Calculated properties

1. tetragonal thallium tetracyanoborate in I-4m2, tetragonal: r2SCAN meta-GGA electronic permittivity 2.47, lowest optical vibration at Γ -18 cm⁻¹, highest vibration at Γ, with the longitudinal shift 2299 cm⁻¹
2. rhombohedral Cs2LaYS4 (cesium lanthanum yttrium sulfide) in R-3m, rhombohedral: r2SCAN meta-GGA electronic permittivity 4.49, lowest optical vibration 41 cm⁻¹, top vibration frequency 290 cm⁻¹